compound, system, functional, remark, result
hydrogenated amorphous silicon carbide (SiC:H) with 42% H (modelled as Si40C44H60), "reaction Si-H + H2S → Si-SH + H2 of one molecule with one Si-H bond, at one 1.49 Å bond picked for a low transition state, with the attacked Si bonded to 1 H and 3 C, and the leaving H to 1 Si, at the transition state", r2SCAN+rVV10, the glass is a bond-switching model, imaginary frequency ν‡ with the rest of the glass network frozen 622 cm^-1; separation between the Si under attack and the departing H 1.78 Å; Si(attacked)–S(molecule) distance 2.77 Å; separation between the incoming molecule's S and the transferred H 1.89 Å; H···H separation (leaving atom to transferred atom) 0.87 Å
non-crystalline GeS₂, "reaction S-S + CH3OH → S-OCH3 + H-S of one molecule with one S-S bond, at one 2.06 Å bond picked as typical, with the attacked S bonded to 1 S and 1 Ge, and the leaving S to 2 S at an angle of 107° to the bond, at the transition state", r2SCAN+rVV10, a learned potential made the glass, imaginary frequency ν‡ with the rest of the glass network frozen 222 cm^-1; separation between the attacked S and the departing S 2.05 Å; S(attacked)–O(molecule) distance 2.40 Å; separation between the incoming molecule's O and the transferred H 1.93 Å; separation between the departing sulfur and the hydrogen being transferred 1.43 Å